First-principles data

Compound & Symmetry & Case & Theory & Result \\
\hline
LiCd3 & P63/mmc & - & DFT-r2SCAN & interband ε2 (3 eV) 7.3; interband ε2 (5 eV) 1.7 \\
monoclinic Cl$_{2}$ILi$_{6}$N & C2/m, No. 12 & - & DFT-r2SCAN & mean Bader charge (Li) 0.88 e; mean Bader charge (N) -2.49 e; mean Bader charge (I) -0.91 e; mean Bader charge (Cl) -0.95 e \\
tetragonal Gd-Cu-Al compound GdCuAl$_{3}$ & I4mm, No. 107 & - & DFT-r2SCAN & electrons per atom (filled shells, Gd 5d) 2.4; band centre from the Fermi level (filled shells, Gd 5d) -2.17 eV; electrons per atom (filled shells, Gd 4f) 7.0; band centre from the Fermi level (filled shells, Gd 4f) -5.34 eV; electrons per atom (filled shells, Cu 3d) 9.7; band centre from the Fermi level (filled shells, Cu 3d) -3.86 eV \\
tetragonal calcium palladium arsenide (CaPdAs) & I4$_{1}$md, No. 109 & - & DFT-r2SCAN & quadrupole coupling size (As) 20.9 MHz; highest NQR line (As) 11.3 MHz \\
rhombohedral C$_{16}$H$_{24}$CoKO$_{10}$ & R3, No. 146 & - & r2SCAN+rVV10 & electrons per atom (filled shells, K 3p) 6.0; band centre from the valence band top (filled shells, K 3p) -12.22 eV; electrons per atom (filled shells, Co 3d) 7.8; band centre from the valence band top (filled shells, Co 3d) -1.52 eV; electrons per atom (filled shells, H 1s) 0.7; band centre from the valence band top (filled shells, H 1s) -5.64 eV \\
La5Au3 & P63/mcm & - & DFT-r2SCAN & electrons per atom (filled shells, La 5d) 2.3; band centre from the Fermi level (filled shells, La 5d) -1.65 eV; electrons per atom (filled shells, La 4f) 0.1; band centre from the Fermi level (filled shells, La 4f) -1.72 eV; electrons per atom (filled shells, Au 5d) 9.5; band centre from the Fermi level (filled shells, Au 5d) -5.05 eV \\
monoclinic ClGdO$_{4}$Se & C2/m, No. 12 & Gd-155 Mossbauer data & DFT-r2SCAN & isomer shift against a source in SmPd3 (Gd) 0.61 mm/s; quadrupole coupling (Gd) -0.73 mm/s; field gradient Vzz (Gd) -1.67 ×10²¹ V/m²; field gradient's asymmetry (Gd) 0.73 \\
tetragonal AsGeZr & P4/nmm, No. 129 & - & DFT-r2SCAN & reflectance (450 nm) 47 %; reflectance (550 nm) 50 %; reflectance (633 nm) 45 %; reflectance (650 nm) 45 % \\
TiRuF6 & R-3 & - & r2SCAN+U & energy above hull 69 meV/atom; density 4.19 g/cm³ \\
cubic francium lithium dysprosium iodide (Fr$_{2}$LiDyI$_{6}$) & Fm$\bar{3}$m, No. 225 & - & r2SCAN+rVV10 & distance to the next valence band 0.00 eV \\
monoclinic Ca$_{6}$HNSi$_{2}$ & P2$_{1}$/c, No. 14 & - & DFT-HSE06 & calculated band gap 1.36 eV \\
ErBi2O4I & P4/mmm & - & DFT-r2SCAN & mean Bader charge (Er) 2.26 e; mean Bader charge (Bi) 1.83 e; mean Bader charge (O) -1.32 e; mean Bader charge (I) -0.65 e \\
hexagonal Mg-Zn-Al compound Mg$_{6}$ZnAl & P$\bar{6}$m2, No. 187 & - & DFT-r2SCAN & mean Bader basin volume (Mg) 9.4 Å³; mean Bader basin volume (Zn) 48.5 Å³; mean Bader basin volume (Al) 55.4 Å³ \\
SrCu6Sn2 & P4/mmm & - & DFT-r2SCAN & absorption of a small sphere in water (400 to 700 nm) 22 μm²/μm³; absorption of a small sphere in water (700 to 1350 nm) 6.2 μm²/μm³ \\
tetragonal B$_{2}$NRh$_{2}$Sr & I4/mmm, No. 139 & - & DFT-r2SCAN & colour CIELAB (L*) 73; colour CIELAB (a*) 2; colour CIELAB (b*) -1; colour CIELAB (C*) 2 \\
cubic Ho-Co-Cd compound Ho$_{4}$CoCd & F$\bar{4}$3m, No. 216 & - & DFT-r2SCAN & interband ε2 (0.5 eV) 75; interband ε2 (0.75 eV) 46; interband ε2 (1 eV) 38; interband ε2 (1.25 eV) 33; interband ε2 (1.5 eV) 26; interband ε2 (2 eV) 18 \\
orthorhombic Ba-Pd-Pt compound Ba$_{2}$Pd$_{5}$Pt$_{5}$ & Pmmm, No. 47 & - & DFT-r2SCAN & unscreened plasma energy of free electrons 4.25 eV; least unscreened plasma energy over polarisations 3.56 eV; plasmonic quality −ε1/ε2 at 633 nm 0.24; sunlight absorbed by an opaque piece 37 %; daylight through a 10 nm film 21 %; width of hyperbolic range 0.00 eV \\
Ba2AgPuO6 & C2/m & - & DFT-r2SCAN & sizes of spin moments (with spin-orbit coupling, Pu) 1.13 μB \\
BaSrSb2As2 & Pm & - & r2SCAN+rVV10 & electrons per atom (filled shells, As 4s) 1.8; band centre from the Fermi level (filled shells, As 4s) -10.61 eV; electrons per atom (filled shells, As 4p) 3.9; band centre from the Fermi level (filled shells, As 4p) -2.77 eV \\
monoclinic sodium lanthanum holmium telluride (Na$_{3}$LaHo$_{2}$Te$_{6}$) & C2/m, No. 12 & - & r2SCAN+rVV10 & volume 31.8 Å³ per atom \\
cubic Sc-Mg-Pt-Zn compound ScMgPtZn & F$\bar{4}$3m, No. 216 & - & DFT-r2SCAN & reflectance (450 nm) 36 %; reflectance (550 nm) 37 %; reflectance (633 nm) 64 %; reflectance (650 nm) 68 % \\
Ba2GdInSe5 & Cmc21 & - & r2SCAN+rVV10 shifted to the HSE06 gap & calculated onset above band gap 0.13 eV; onset of direct absorption at 10 per μm 3.35 eV; direct absorption at 589 nm 0.59 per μm; efficiency of an ideal solar cell 0.5 μm thick by direct absorption 18.6 % \\
monoclinic sodium yttrium actinium sulfide (Na$_{2}$YAcS$_{4}$) & P2/m, No. 10 & - & r2SCAN+rVV10 & volume 24.7 Å³ per atom \\
rhombohedral sodium strontium silver arsenide (Na$_{2}$SrAg$_{2}$As$_{2}$) & R$\bar{3}$m, No. 166 & - & DFT-r2SCAN & states at the Fermi level 0.005 per eV per atom \\
monoclinic BaV$_{2}$O$_{4}$(SeO$_{3}$)$_{2}$·H$_{2}$O & P2$_{1}$/c, No. 14 & - & r2SCAN with spin–orbit coupling & valence spin splitting 0.00 meV; valence spin splitting coefficient α 0.00 eV Å; conduction spin splitting 0.00 meV; conduction spin splitting coefficient α 0.00 eV Å \\
C24H36N10Ni & P-1 & - & r2SCAN+rVV10 & field gradient Vzz (Ni) -13.5 ×10²¹ V/m²; field gradient's asymmetry (Ni) 0.33; quadrupole coupling size (Ni) 52.9 MHz; highest NQR line (Ni) 26.9 MHz \\
triclinic B$_{2}$Br$_{15}$Sc$_{10}$ & P$\bar{1}$, No. 2 & - & DFT-r2SCAN & net magnetic moment 0.04 μB per atom \\
rhombohedral Ag$_{2}$F$_{12}$Hf$_{3}$O & R$\bar{3}$m, No. 166 & - & DFT-r2SCAN & formation energy -3.44 eV per atom \\
tetragonal Pd-Pt-Sn compound Pd$_{4}$Pt$_{4}$Sn & I4/mmm, No. 139 & - & DFT-r2SCAN & nearest neighbours (Pt–Pt) 2.78 Å; nearest neighbours (Pd–Sn) 2.79 Å \\
orthorhombic yttrium indium telluride (Y$_{5}$In$_{2}$Te$_{2}$) & Cmce, No. 64 & - & r2SCAN+rVV10 & volume 28.2 Å³ per atom \\
cubic tantalum aluminum nitride (Ta$_{3}$Al$_{2}$N) & P4$_{1}$32, No. 213 & - & DFT-r2SCAN & nearest neighbours (Ta–N) 2.19 Å; nearest neighbours (Al–Al) 2.59 Å \\
orthorhombic Am-Pd-Cu compound Am$_{4}$Pd$_{3}$Cu & Pmm2, No. 25 & - & DFT-r2SCAN & net magnetic moment 3.54 μB per atom \\